Calculated properties

transition-state theory on rev-vdW-DF2//r2SCAN+rVV10 (no better than guessing on published processes) gives the initial uptake of AlCl3 after the inhibitor aniline (100 Pa; a full layer wherever it stays) on bare W(110) versus amorphous Si3N4 with 4.3 NH2 and 4.3 NH per nm² (p_precursor = 10 Pa) (remark: this method missed its lab check on sticking probabilities; first steps on ideal surfaces, not a film's selectivity; one patch of a glass that a learned potential made; the slab has a lower form; this approach missed its lab check on selectivity; uptake on Si3N4 may be too high; uptake on W(110) may be too high) a log10 of the uptake rate on W(110) over that on Si3N4 (150 °C) of 0.0, a log10 of the uptake rate on W(110) over that on Si3N4 (250 °C) of 0.0 and a log10 of the uptake rate on W(110) over that on Si3N4 (350 °C) of 0.0.

LAK on r2SCAN geometries predicts that an In atom (bonded to 6 O; 3.65 Å from the defect) at interstitial H (charge +1; as a hydroxyl; nearest metals Zn at 2.6 Å, Zn at 2.6 Å, Zn at 2.7 Å, In at 2.9 Å and Ga at 3.1 Å) in InGaZnO4 quenched into the amorphous state at 270 K ps⁻¹ (remark: such values missed their lab check, which had only other elements; a learned potential made the glass) has a quadrupole coupling C_Q of ¹¹⁵In of 229 MHz.

RPBE//PBE0-D3(BJ) gives the gas-phase reaction Al(N(CH3)2)2I → Al(N(CH3)2)I + N(CH3)2 (remark: not checked against measurements) a reaction enthalpy at 298 K of 299.7 kJ/mol.

r2SCAN+rVV10//rev-vdW-DF2 gives the reaction C2H4* + O* → CH2CH* + OH* on Ir(211) (remark: the same calculation in rev-vdW-DF2 missed its lab check) an activation barrier from the separately adsorbed reactants of 1.73 eV.

rev-vdW-DF2 gives the band of the Hf-N stretch of N bonded to two C and Hf (mixed with the rock of CH3 bonded to N; the 2nd highest in wavenumber of 3 such; one mode per cell) at the reacting site after the step O-H* + Hf(NEtMe)4 → O-Hf(NEtMe)3* + HNEtMe on a-SiO2 terminated by OH at an areal density of 4.1 nm⁻² (cell area 1.5 nm²) (remark: such values missed their lab check in r2SCAN+rVV10; one small patch, and a learned potential made the glass; the product may have lower forms) a harmonic wavenumber of 517 cm-1.

r2SCAN+rVV10 predicts that the reaction Si-F + H2 → Si-H + HF of one molecule with one Si-F bond in 7 at.% F-doped silica glass (SiOF) modeled as Si36F8O68 (at one 1.58 Å bond picked as typical, with the attacked Si bonded to F at 1.58, O at 1.61, O at 1.61 and O at 1.61 Å, and the leaving F to 1 Si, at the transition state) (remark: the glass is a bond-switching model) has a Bader charge of the attacked Si of 3.22 e, a Bader charge of the leaving F of -0.77 e, a Bader charge of the molecule's attacking H of -0.51 e and a Bader charge of the transferred H of 0.49 e.

optB88-vdW//rev-vdW-DF2 predicts that BH2OH* → BHOH* + H* on W(110) (remark: not checked against measurements) has a reaction energy (each species adsorbed separately) of -0.08 eV.

r2SCAN meta-GGA gives an In atom (bonded to 5 O; 3.20 Å from the defect) at interstitial H (charge +1; as a hydroxyl; nearest metals In at 2.6 Å, In at 2.6 Å, In at 2.9 Å, In at 3.0 Å and In at 3.2 Å) in amorphous-phase In2O3 (remark: not checked against measurements; a learned potential made the glass; without the cell's charged background, about 0.2 eV higher per unit of positive charge; with the core hole its sign may differ) an initial-state In 1s binding-energy shift (relative to its element's mean in the defect-free film) of -0.07 eV and an initial-state In 1s binding-energy shift (relative to the same atom without the defect) of 0.01 eV.